Computed values

## orthorhombic SrLa5Ag6(010) surface (Cmmm), 8.0 Å film
WC results
calculated bandgap: 0.00 eV

## triclinic SnZnO2 (P-1)
HSE06 results
calculated bandgap: 2.25 eV

## rhombohedral Ga13CN (R3m)
TASK results
calculated bandgap: 0.32 eV

## monoclinic InGa2AlO6(001) surface (C2/c), 10.4 Å film
HSE06 results
calculated bandgap: 3.20 eV

## triclinic HMnCl3 (P-1), isolated sheet, 2 layers
HISS results
remark: not the ground state
calculated bandgap: 5.67 eV

## Ta2SnO6 (C2/m), (110) surface, 10.6 Å film
HISS+SOC results
remark: doubtful: the cells may differ in a second way, such as a distortion that only some of them made, so their differences needn't come from the stated change
calculated bandgap: 4.15 eV

## tetragonal CaZrP(100) surface (P4/nmm), 6.2 Å film
r2SCAN+SOC results
calculated bandgap: 0.00 eV

## tetragonal Zr4FeAg(101) surface (P4/mcc), 8.4 Å film
HSE06 results
calculated bandgap: 0.00 eV

## monoclinic Hg3Zn2Te5(100) surface (C2), 10.0 Å film
HISS results
calculated bandgap: 2.26 eV

## tetragonal Ag4TeO5 (I4/m)
r2SCAN results
remark: doubtful: the gap is so narrow that the bands may be crossed or inverted
calculated bandgap: 0.12 eV

## HfMoN2 (Pnma)
HSE12s results
calculated bandgap: 0.00 eV

## monoclinic MnIrSi2 (C2/m)
HSE06 results
calculated bandgap: 0.00 eV

## rhombohedral CdInSbS(11-20) surface (R3m), 11.0 Å film
HSEsol results
calculated bandgap: 1.41 eV

## Zr3CuAl3Si2 (P-62m)
HSE06 results
calculated bandgap: 0.00 eV

## YMnSiN, (100)-oriented slab, about 7 Å thick (on the ordered crystal's own axes)
HSE06 results
calculated bandgap: 0.00 eV

## rhombohedral NiCuAl3(11-20) surface (R3m), 4.2 Å film
PBEsol results
calculated bandgap: 0.00 eV